Calculated properties

Q: What does HSE give for a (10-10)-oriented hexagonal Sc2Co3Ga surface (space group P63/mmc) (12.9 Å thick film)?
A: The E_vac − E_F is 3.48 eV.

Task: estimate the r²SCAN result for orthorhombic ordered Ga0.25Al0.75P0.5As0.5 (space group Amm2).
Answer: unit-cell edge length a 3.939 angstrom, b 7.872 angstrom and c-axis length 11.14 angstrom

Q: What does GGA-PBEsol give for Mg2Cd3S3Te2 (space group R3m)?
A: The volume is 27.6 Å3/atom.

Q: What does GGA-PBEsol give for trigonal ordered YCuGe0.5Sn0.5 (space group P3m1)?
A: The DOS near E_F (about ±0.2 eV) is 0.171 states/eV per atom, the Voigt–Reuss–Hill shear modulus is 59.96 GPa, the modulus of elasticity (Hill average) is 148.1 GPa, the C11 is 181.4 GPa, the C12 is 68.95 GPa and the C13 is 56.73 GPa.

Task: estimate the vdW-DF-cx result for Te substituting for As (site 1 of 3) in Al5NAs3Sb (space group Cm) (1 in 18) (remark: doubtful: it includes the strain energy of another functional's geometry).
Answer: ΔE_sub 0.57 eV

Q: What does DD-r2SCANH give for rhombohedral Ag3TeSe3Br (space group R3m)?
A: The calculated widest gap in the density of states around E_F is 1.909 eV and the calculated energy gap between occupied and unoccupied states is 1.909 eV.

Q: What does WC give for hexagonal NbCu2 (space group P6/mmm) (remark: doubtful: it includes the strain energy of another functional's geometry)?
A: The formation enthalpy is -0.01 eV per atom.

Task: estimate the SevenNet-0 (machine-learned potential) result for LaY3HfZr3O14 (space group R-3m).
Answer: C44 84.99 GPa, maximum zone-centre vibrational frequency of the computational cell 762.2 cm⁻¹, mixing energy relative to LaY3Hf4O14 and LaY3Zr4O14 in the R-3m structure -1.001 meV per atom, Poisson's ratio (Voigt–Reuss–Hill average) 0.287, longitudinal wave speed c_L in a polycrystal 6.714 km/s and polycrystalline transverse sound velocity 3.671 km/s

Q: What does r²SCAN give for a neutral manganese vacancy defect in trigonal Mn2GeI6 (space group P-31m) (cell size N_atoms = 27) (remark: not the ground state)?
A: The total spin magnetic moment of the cell is 23 μB and the maximum atom-resolved spin moment is 4.603 μB.

Q: What does PBEsol+DMFT give for S substituting for Se in Ba2Ag2NiO2Se2 (space group I4/mmm) (1 in 8)?
A: The largest paramagnetic-state d-shell local moment at long times is 1.654 μB and the max. instantaneous d moment is 1.738 μB.

Q: What does GGA-PBEsol give for a (100)-oriented tetragonal TiRh5Zn2 surface (space group I4/mmm) (7.8 Å thick film)?
A: The surface formation energy is 2.38 J/m2.

Task: estimate the r2SCAN+rVV10 result for Sc2PdCu2 (space group P4/mbm).
Answer: DOS near E_F (about ±0.2 eV) 0.757 states/eV per atom

Q: What does vdW-DF3-opt1 give for a substitutional zinc impurity at the aluminum site (next to 1 As, 1 Ga and 2 P) in triclinic ordered Ga0.625Al0.375P0.625As0.375 (space group P1) (1 out of 6)?
A: The calculated widest gap in the density of states around E_F is 0.284 eV and the calculated energy gap between occupied and unoccupied states is 0.000 eV.

Q: What does r²SCAN give for a substitutional lead impurity at the aluminum site (next to 3 Ag, 6 Al and 3 Co) in rhombohedral Co2AgAl2 (space group R3m) (1 out of 14)?
A: The unit-cell edge length a is 2.756 angstrom, the c-axis length is 31.98 angstrom, the mean distance between the dopant and its 12 nearest neighbours is 2.874 angstrom and the lattice volume change on a per-atom basis is 3.877 %.

Q: What does GGA-PBEsol give for MgZnSiO4 (space group Imma) (remark: doubtful)?
A: The hole eff. mass (directional harmonic avg.) is 2.280 m_0.

Q: What does r2SCAN+D3(BJ) give for a substitutional silicon impurity at the phosphorus site in trigonal TiP2O6F2 (space group P-3) (1 out of 6)?
A: The ΔE_sub is 1.09 eV.